DFT results

With DFT (PBEsol), we obtain for a lone copper adatom at a close-packed step on Cu(100) whose edge has manganese in every second site (remark: the added element's arrangement is assumed) an energy at the step's foot relative to the terrace of -0.481 eV.
Calculations on the isolated Al adatom on Ru(0001) at an A step (square microfacet) with RPBE yield an energy at the step's foot relative to the terrace of -1.087 eV.
Calculations on a single Rh adatom at a B-type step on Rh(111) with 50% Sb in the edge row, at every other site with DFT (PBEsol) (remark: the adatom is metastable, as it's lower once it enters or rearranges the surface; the added element's arrangement is assumed) yield an energy at the step's foot relative to the terrace of -0.910 eV.
With r²SCAN+rVV10, we obtain for a single Cu adatom at a close-packed step of Al(100) an energy at the step's foot relative to the terrace of -0.189 eV.
With RPBE, we obtain for a single Ir adatom at a B step (with a triangular microfacet), with Al in every second site of its edge, of Ir(111) (remark: the adatom is metastable, as it's lower once it enters or rearranges the surface; the added element's arrangement is assumed) an energy at the step's foot relative to the terrace of -0.933 eV.
With DFT (PBEsol), we obtain for the isolated Ru adatom on Pt(111) at an A step (square microfacet) (remark: the adatom is metastable, as it's lower once it enters or rearranges the surface) an energy at the step's foot relative to the terrace of -1.352 eV.
Calculations on a single Mo adatom at a close-packed step, with Sb in every second site of its edge, of Mo(110) with DFT (PBEsol) (remark: the adatom is metastable, as it's lower once it enters or rearranges the surface; the added element's arrangement is assumed) yield an energy at the step's foot relative to the terrace of -0.383 eV.
Calculations on a single Ru adatom at a B step (with a triangular microfacet) of Co(0001) with RPBE yield an energy at the step's foot relative to the terrace of -0.705 eV.